Computed values

Calculations on LuPdP (No. 38) with r2SCAN yield a cell parameter a of 3.745 Å, a b of 4.080 Å, a c lattice constant of 7.071 Å, a density of 9.603 g/cm³, a mean nearest-neighbour distance of 2.574 Å and an average bond length from Pd to its 3 closest atoms of 2.356 Å.
Calculations on Na2ZnSnS4 (No. 121) with PET-OMat-S (machine-learned potential) yield a formation enthalpy of -0.80 eV atom⁻¹.
With r2SCAN, we obtain for HfV3P2 (No. 107) ((110)-plane biaxial strain: -1.5%) a V/N of 13.6 Å³/atom.
Calculations on MgB2GeN4 (I-42m) with r2SCAN yield a V/N of 8.5 Å³/atom.
Calculations on RhRuAl2 (Fm-3m) with LDA (remark: without LO-TO splitting) yield an ω_max(Γ) of 350 cm-1.
With LDA, we obtain for TiMnTe4 (P-3m1) a frequency of the lowest Γ-point optical mode (negative values denote imaginary frequencies) of 29.23 cm-1.
With PBEsol, we obtain for Ge3Si2C (No. 156) an elastic constant C33 of 219.4 GPa, an elastic constant C44 of 55.37 GPa, a Hill-averaged Poisson ratio of 0.241, a Vickers hardness (empirical model) of 8.724 GPa, an aggregate compressional wave velocity V_P of 6.221 km/s and a S-wave velocity of the polycrystalline material of 3.633 km/s.
With HSE06, we obtain for Ba4Au (No. 221) a calculated electronic band gap of 0.00 eV.